Calculated properties

Crystal	Symmetry	Theory	Elastic constant C44 [GPa]	Poisson's ratio (Hill average)	Longitudinal speed of sound in a polycrystal [km/s]	Transverse speed of sound in a polycrystal [km/s]	Elastic Debye temperature [K]
W5TaNi2	P-4m2	EAM (force field)	72.12	0.305	4.769	2.524	335.9